DFT results

MACE-MPA-0 (machine-learned potential) run on rhombohedral MgHgO₂ (space group R3̄m) finished: shear modulus (Hill average) = 29.76 GPa, Young's modulus (Hill average) = 80.16 GPa, elastic constant C11 = 127.8 GPa, elastic constant C12 = 39.74 GPa, elastic constant C13 = 45.19 GPa, elastic constant C33 = 341.7 GPa
MACE-MPA-0 (machine-learned potential) run on monoclinic SnZrSi₂O₇ (space group C2) finished: shear modulus (Hill average) = 56.08 GPa, Young's modulus (Hill average) = 144.9 GPa, Poisson's ratio (Hill average) = 0.292, longitudinal speed of sound in a polycrystal = 6.671 km/s, transverse speed of sound in a polycrystal = 3.614 km/s, elastic Debye temperature = 506.8 K
PBEsol run on monoclinic Co₂P₂SeS (space group P2₁) finished: shear modulus (Hill average) = 127.8 GPa, Young's modulus (Hill average) = 305.8 GPa, highest zone-centre vibration of the computed cell = 439.0 cm⁻¹, energy of mixing from CoPSe and CoPS in the P213 structure = 15.81 meV/atom, Poisson's ratio (Hill average) = 0.197, longitudinal speed of sound in a polycrystal = 7.501 km/s
PBEsol run on rhombohedral Sr₂CuO₂I (space group R3̄m) finished: shear modulus (Hill average) = 19.31 GPa, Young's modulus (Hill average) = 51.31 GPa, elastic constant C11 = 82.77 GPa, elastic constant C12 = 40.15 GPa, elastic constant C13 = 30.70 GPa